{"formula": "cubic Ti2FeCo3Si2", "sg": "Pn-3m, No. 224", "xc": "r2SCAN meta-GGA", "net magnetic moment [μB per atom]": 0.38}